First-principles data

BaLaCuSe3 (space group Cmcm) by DFT (r2SCAN) -> formation energy -1.87 eV per atom